Computed values

We ran HSE06 on KNaSnPbBr6 in R3 (remark: doubtful: it includes the strain energy of another functional's geometry) and found that its energy of mixing from KNaPb2Br6 and KNaSn2Br6 in the R3 structure is 4.399 meV/atom.